Calculations on a neutral hafnium vacancy in monoclinic HfSbTe in C2/m, #12 (supercell size: 30 atoms, reference: pure elements) with HSE06 (remark: doubtful: it includes the strain energy of another functional's geometry) yield a defect formation enthalpy ΔHf of 4.00 eV.
Calculations on a neutral thallium vacancy in trigonal KTlAu2Te2 in P-3m1, #164 (24-site supercell) with r²SCAN yield an average nearest-neighbor outward relaxation at the defect site of -0.011 angstrom and a largest atomic shift in the host crystal of 0.052 angstrom.
Calculations on orthorhombic RuCo3Si8 in Fmmm, #69 with r²SCAN yield a unit cell dimension a of 7.623 angstrom, a b-axis length of 7.623 angstrom and a unit-cell edge length c of 10.83 angstrom.
Calculations on rhombohedral MgCdZn4S6 in R3, #146 with HSE06 yield a calculated width of the largest electronic gap close to EF of 3.271 eV and a calculated energy gap between occupied and unoccupied states of 3.271 eV.
With vdW-DF-C09, we obtain for monoclinic NiAuZn3(010) surface in P21/m, #11 (7.3 Å thick) (remark: doubtful: it includes the strain energy of another functional's geometry) a surface energy γ of 2.11 J/m2.
Calculations on substitutional calcium on the lanthanum site (13-fold site) in orthorhombic Mg4La2RhAg in Amm2, #38 (substitution level 1/8) with r²SCAN yield an energy of substitution of 0.16 eV.
With r²SCAN+rVV10, we obtain for substitutional lead on the silicon site in rhombohedral V3Mn4Si in R-3m, #166 (substitution level 1/4) (remark: doubtful) an average DOS within approximately ±0.4 eV of the Fermi level of 0.551 states/eV per atom, an electron spin polarization in an energy window around EF of 20.61 %, a total spin moment ms of the cell of 17.88 Bohr magnetons and a largest on-site spin moment of 2.692 Bohr magnetons.
With PBEsol, we obtain for tetragonal Ti6C2N(100) surface in P42/mnm, #136 (7.4 Å thick) a surface energy γ of 2.97 J/m2.
Calculations on a neutral W interstitial in HfWC in P31m (27-atom cell, from the pure elements) with r²SCAN yield a defect formation enthalpy ΔHf of 6.99 eV.
Calculations on hexagonal Sc3Zn4Si2 in P-62m, #189 with PET-OMat-S (machine-learned potential) yield an elastic stiffness c44 of 79.45 GPa, a Voigt-Reuss-Hill Poisson ratio ν_VRH of 0.234, a longitudinal sound speed in the polycrystalline material of 5.783 km s⁻¹, a transverse wave speed cT in a polycrystalline solid of 3.410 km s⁻¹ and a Debye characteristic temperature from elastic data of 438.8 K.
With PBEsol, we obtain for LaPdGa in P-62m an average volume per atom of 20.9 Å³/atom.
Calculations on tetragonal LaRhGa(100) surface in P4/nmm, #129 (6.4 Å thick) with WC (remark: doubtful: it includes the strain energy of another functional's geometry) yield a surface energy γ of 1.19 J/m2.
With SCAN, we obtain for rhombohedral Ni3InSnS2 in R-3m, #166 an average DOS within approximately ±0.4 eV of the Fermi level of 0.435 states/eV per atom.
Calculations on substitutional lanthanum on the barium site in rhombohedral Ba3SrAs in R-3m, #166 (substitution level 1/21) with HSE06 yield an average DOS within approximately ±0.4 eV of the Fermi level of 0.882 states/eV per atom.
With PBEsol, we obtain for BaMg2AuSi in I4mm (remark: without LO-TO splitting) a top zone-centre optical mode of 284 cm-1.
With PBEsol, we obtain for a (10-10) slab of Zr3Ir2PdAl3 (slab thickness of about 12 Å, indexed in the ordered cell, Zr atoms nearest the surface replaced with Ti) a mean NN distance of 2.592 angstrom, a thickness d from the bottommost to the topmost atom of 10.44 angstrom and a separation between a replacement atom and the closest atom in the rest of the thin film of 2.485 angstrom.
With r²SCAN, we obtain for substitutional aluminum on the cadmium site (next to 1 Se and 3 Te) in monoclinic CdHgSeTe in P2, #3 (substitution level 1/6) a calculated energy gap between occupied and unoccupied states of 0.000 eV.
With r²SCAN+rVV10, we obtain for rhombohedral Mg2Cd3S4Te in R3m, #160 an E_f of -1.02 eV atom⁻¹.
With PBEsol, we obtain for Fe substituting for Ti (12-fold site) in Ti3B4 in Immm (16.7% Fe) an average DOS within approximately ±0.4 eV of the Fermi level of 0.455 states/eV per atom, an electron spin polarization in an energy window around EF of 2.69 %, a total spin moment ms of the cell of 1.46 Bohr magnetons and a largest on-site spin moment of 1.551 Bohr magnetons.
Calculations on W substituting for Ga in FeCo2Ga in Fm-3m (1 in 8) with r²SCAN yield an energy of substitution of 0.94 eV.
With MS0, we obtain for monoclinic Ag2CdSiS3Se in Cm, #8 (remark: doubtful) a hole effective mass (harmonic mean over directions) of 0.912 mₑ.
Calculations on Mn2SiGe3 in Amm2 with MS0 (remark: not the ground state) yield a calculated bandgap energy of 0.00 eV.
With r²SCAN+rVV10, we obtain for substitutional germanium on the sulfur site in tetragonal stannic sulfide in I41/amd, #141 (substitution level 1/16) (remark: doubtful) an energy of substitution of 2.97 eV.
With r²SCAN, we obtain for orthorhombic Ti2N2O in Cmc21, #36 a ⟨ε∞⟩ of 5.519 and a directionally averaged long-wavelength refractive index of 2.349.